Simulation summary

At the DD-RSH-CAM level, Cu2B2S3Se (space group C2) (-1% biaxial strain in the (001) plane) shows a calculated minimum vertical band gap of 2.880 eV.

According to LDA, PtSeSO₈ (space group Cm) (+1.6% biaxial strain in the (010) plane) has a calculated minimum vertical band gap of 1.812 eV.

At the mBJ level, NaAgC2 (space group P4/mmm) shows a calculated minimum vertical band gap of 2.736 eV.

According to MGGAC, Cd₂GeSiAs₄ (space group I4̄) (at 3 GPa) has a calculated minimum vertical band gap of 1.774 eV.

According to HSE06, SrK₂GeCl₆ (space group R3) has a calculated minimum vertical band gap of 4.963 eV and a hole effective mass (harmonic mean over directions) of 1.369 m₀.

Experiment gives CdLiP (half-Heusler, F-43m) a band gap of 1.3 eV. According to GW (G0W0@PBEsol), CdLiP (space group R3̄m) has a calculated minimum vertical band gap of 1.435 eV.

At the HSE06 level, PbCaSO₆ (space group P312) shows a calculated minimum vertical band gap of 3.426 eV.

At the PBEsol level, GaIn₂N₃ (space group P3̄m1) (-2% biaxial strain in the (0001) plane) shows a calculated minimum vertical band gap of 0.760 eV.